DFT results

orthorhombic Al2Sr3Ge2(0 1 0) (space group Immm), t_film = 4.8 Å / r²SCAN+rVV10 / near-Fermi-level density of states (DOS, window half-width ≈ 0.2 eV) 0.912 states/eV per atom
TiRh8 (space group I4/mmm), (110) surface, 17.1 Å film / r²SCAN / near-Fermi-level density of states (DOS, window half-width ≈ 0.2 eV) 1.266 states/eV per atom
bridgmanite (MgSiO3) (space group Pnma) / DD-PBE0 / theoretical largest energy gap near the Fermi level 9.542 eV / theoretical gap between the highest occupied and lowest unoccupied levels 9.542 eV; vs observed: MgSiO3 (enstatite, Pbca): band gap 8.8 eV (300 K, normal-incidence specular reflectance)
moncheite (PtTe2) / r²SCAN+rVV10 / near-Fermi-level density of states (DOS, window half-width ≈ 0.4 eV) 0.366 states/eV per atom
monoclinic Cd2Ag3CuGe2Te8 (space group C2) / PET-MAD-S 1.6+D3(BJ) (machine-learned potential) / formation enthalpy -0.2 eV atom⁻¹
tetragonal Al4InSb5(1 0 0) (space group I-4m2), t_film = 4.4 Å / WC / ionization potential (IP) 4.9 eV
tetragonal CuScOS(1 0 1) (space group P4/nmm), t_film = 13.2 Å / LDA / surface energy per unit area 0.7 J m-2
K2B2S7 (space group P-1), neutral S vacancy (site 3 of 4), 44-atom cell, from the pure elements / SevenNet-0 (machine-learned potential) / E_form 0.4 eV
rhombohedral ZnKRb3P2 (space group R3m), selenium replacing phosphorus (Se(P)) (5-fold site), 25% Se-doped / LDA / theoretical largest energy gap near the Fermi level 0.359 eV / theoretical gap between the highest occupied and lowest unoccupied levels 0.000 eV
rhombohedral AlB3N4(11-20) (space group R3m), t_film = 5.4 Å / HSE / surface energy per unit area 0.4 J m-2
Pb4SnTe5 (space group I4/mmm) / HSEsol / electron effective mass m* 0.14 m_e
orthorhombic NiHfP(0 1 0) (space group Pnma), t_film = 3.7 Å / rev-vdW-DF2 (remark: doubtful: it includes the strain energy of another functional's geometry) / surface energy per unit area 2.3 J m-2